Computed values

We ran r2SCAN+rVV10 on RbTl2F3 in No. 26 and found that its CB effective mass m_n* within the layers is 0.38 m_0, its m_e* (DOS) is 0.62 m_0, its effective DOS N_c (T = 300 K) is 1.2e+19 per cm³, its E_CB2 − E_CB1 is 1.42 eV, its hole eff. mass is 1.9 m_0 and its in-plane hole effective mass m*_h,∥ is 1.4 m_0.